With r2SCAN meta-GGA, we obtain for Y4Co2Zn3 [P2/m] a nearest neighbours (Co–Co) of 2.28 Å, a nearest neighbours (Y–Co) of 2.69 Å, a nearest neighbours (Co–Zn) of 2.75 Å and a nearest neighbours (Zn–Zn) of 2.84 Å.
With r2SCAN meta-GGA, we obtain for Li3Si9B36C [R3m] a nearest neighbours (B–C) of 1.64 Å, a nearest neighbours (B–B) of 1.70 Å, a nearest neighbours (Si–C) of 1.81 Å, a nearest neighbours (Si–B) of 1.97 Å, a nearest neighbours (Si–Si) of 2.32 Å and a nearest neighbours (Li–B) of 2.49 Å.
Calculations on Sc4Mn2In3C3 (scandium manganese indium carbide) [C2/c] with r2SCAN meta-GGA yield a nearest neighbours (Mn–C) of 2.09 Å, a nearest neighbours (Sc–C) of 2.24 Å and a nearest neighbours (In–In) of 2.98 Å.
Calculations on La2RuIn intermetallic [Cmcm] with r2SCAN meta-GGA yield a nearest neighbours (Ru–In) of 2.77 Å and a nearest neighbours (La–Ru) of 2.78 Å.
With r2SCAN meta-GGA, we obtain for ScMgIrPt intermetallic [F-43m] a nearest neighbours (Mg–Ir) of 2.75 Å, a nearest neighbours (Sc–Ir) of 2.75 Å and a nearest neighbours (Sc–Pt) of 2.75 Å.
Calculations on C12H12Br2CdN2 [C2/c] with r2SCAN+rVV10 yield a nearest neighbours (H–C) of 1.08 Å, a nearest neighbours (N–C) of 1.33 Å, a nearest neighbours (C–C) of 1.38 Å, a nearest neighbours (N–Cd) of 2.35 Å and a nearest neighbours (Cd–Br) of 2.69 Å.
With r2SCAN+U+rVV10, we obtain for Rb3NaTi2Cl9 (rubidium sodium titanium chloride) [Cm] a nearest neighbours (Ti–Cl) of 2.39 Å, a nearest neighbours (Na–Cl) of 2.63 Å and a nearest neighbours (Rb–Cl) of 3.42 Å.
Calculations on Ru4Ga3Al [Pmmm] with r2SCAN meta-GGA yield a nearest neighbours (Ru–Ga) of 2.58 Å and a nearest neighbours (Ru–Al) of 2.59 Å.
With r2SCAN meta-GGA, we obtain for Rb4Y3PuO8 (rubidium yttrium plutonium oxide) [R-3m] a nearest neighbours (Y–O) of 2.31 Å, a nearest neighbours (Pu–O) of 2.37 Å and a nearest neighbours (Rb–O) of 2.89 Å.
With r2SCAN+rVV10, we obtain for (I2)(AsF6) [C2/m] a nearest neighbours (As–F) of 1.72 Å and a nearest neighbours (I–I) of 2.60 Å.
With r2SCAN+rVV10, we obtain for Ag2InSnCl8 (silver indium tin chloride) [P2/m] a nearest neighbours (In–Cl) of 2.48 Å, a nearest neighbours (Sn–Cl) of 2.56 Å and a nearest neighbours (Ag–Cl) of 2.63 Å.
With r2SCAN+rVV10, we obtain for Rb2ScPuSe4 (rubidium scandium plutonium selenide) [P2/m] a nearest neighbours (Sc–Se) of 2.75 Å, a nearest neighbours (Pu–Se) of 2.91 Å and a nearest neighbours (Rb–Se) of 3.34 Å.
Calculations on Cu2O (red copper oxide) [Cmcm] with r2SCAN meta-GGA yield a nearest neighbours (Cu–O) of 1.85 Å.
Calculations on Cu3PSe4 (copper selenophosphate) [P-43m] with r2SCAN meta-GGA yield a nearest neighbours (P–Se) of 2.33 Å and a nearest neighbours (Cu–Se) of 2.39 Å.
With r2SCAN+rVV10, we obtain for Cu2PtBr6 (copper platinum bromide) [R-3] a nearest neighbours (Cu–Br) of 2.34 Å and a nearest neighbours (Pt–Br) of 2.51 Å.
Calculations on Cs4AmF10 (cesium americium fluoride) [C2/m] with r2SCAN meta-GGA yield a nearest neighbours (F–F) of 2.00 Å, a nearest neighbours (Am–F) of 2.17 Å and a nearest neighbours (Cs–F) of 2.91 Å.
With r2SCAN meta-GGA, we obtain for BaZnIn2Sn intermetallic [I4mm] a nearest neighbours (Zn–Sn) of 2.69 Å, a nearest neighbours (Zn–In) of 2.78 Å and a nearest neighbours (Ba–Sn) of 3.66 Å.
Calculations on HfNbPd intermetallic [P4/nmm] with r2SCAN meta-GGA yield a nearest neighbours (Hf–Pd) of 2.75 Å and a nearest neighbours (Nb–Nb) of 2.76 Å.
Calculations on Sc4WRu5 intermetallic [P4/mmm] with r2SCAN meta-GGA yield a nearest neighbours (W–Ru) of 2.67 Å and a nearest neighbours (Sc–Ru) of 2.69 Å.
With r2SCAN meta-GGA, we obtain for LaY2Ni6 intermetallic [P6/mmm] a nearest neighbours (Ni–Ni) of 2.26 Å, a nearest neighbours (Y–Ni) of 3.00 Å and a nearest neighbours (La–Ni) of 3.02 Å.
Calculations on Rb4BrClF2 [Imma] with r2SCAN+rVV10 yield a nearest neighbours (Rb–F) of 2.85 Å, a nearest neighbours (Rb–Cl) of 3.24 Å and a nearest neighbours (Rb–Br) of 3.29 Å.
Calculations on SrScIn2 intermetallic [Pmma] with r2SCAN meta-GGA yield a nearest neighbours (Sc–In) of 3.10 Å and a nearest neighbours (Sr–In) of 3.49 Å.
With r2SCAN+rVV10, we obtain for KCu2TaSe4 (potassium copper tantalum selenide) [Ama2] a nearest neighbours (Ta–Se) of 2.40 Å, a nearest neighbours (Cu–Se) of 2.42 Å and a nearest neighbours (K–Se) of 3.40 Å.
Calculations on C17H22N2O2 [P1] with r2SCAN+rVV10 yield a nearest neighbours (H–N) of 1.01 Å, a nearest neighbours (C–H) of 1.08 Å, a nearest neighbours (C–O) of 1.26 Å and a nearest neighbours (C–C) of 1.39 Å.
Calculations on GdZnAlGe2 [P3m1] with r2SCAN meta-GGA yield a nearest neighbours (Zn–Ge) of 2.50 Å, a nearest neighbours (Al–Ge) of 2.54 Å and a nearest neighbours (Gd–Ge) of 2.95 Å.
Calculations on Sc6Co5Ir intermetallic [Cmmm] with r2SCAN meta-GGA yield a nearest neighbours (Sc–Co) of 2.72 Å and a nearest neighbours (Sc–Ir) of 2.74 Å.
Calculations on Bi2HfF11 (bismuth hafnium fluoride) [Ibam] with r2SCAN meta-GGA yield a nearest neighbours (Hf–F) of 2.08 Å and a nearest neighbours (Bi–F) of 2.11 Å.
Calculations on HTB-ferric fluoride with r2SCAN+U yield a nearest neighbours (Fe–F) of 1.93 Å.
With r2SCAN meta-GGA, we obtain for YZrRh intermetallic [P-62m] a nearest neighbours (Zr–Rh) of 2.62 Å and a nearest neighbours (Y–Rh) of 2.88 Å.
With r2SCAN+rVV10, we obtain for GdCl4 (gadolinium chloride) [C2/m] a nearest neighbours (Cl–Cl) of 2.01 Å and a nearest neighbours (Gd–Cl) of 2.67 Å.
With r2SCAN meta-GGA, we obtain for Rb2Cu3HgF12 (rubidium copper mercury fluoride) [C2/m] a nearest neighbours (Cu–F) of 1.86 Å, a nearest neighbours (Hg–F) of 2.31 Å and a nearest neighbours (Rb–F) of 2.80 Å.
Calculations on RbFeZrS3 [Cmcm] with r2SCAN meta-GGA yield a nearest neighbours (Fe–S) of 2.29 Å, a nearest neighbours (Zr–S) of 2.61 Å and a nearest neighbours (Rb–S) of 3.29 Å.